DFT results

formula, symmetry, functional, result
Zr19O4N17, P3m1, PBEsol, net magnetic moment μ 0.00 Bohr magnetons per atom
BiAlS3, P21/m, r²SCAN+rVV10, formation energy from the elements -0.80 eV per atom